First-principles data

| Compound | Space group | Method | Effective mass of holes in the a–b plane [m0] | m_h* along c [m0] |
|---|---|---|---|---|
| tetragonal MnMgSe2 | P4/mmm | r2SCAN meta-GGA | 0.65 | 0.56 |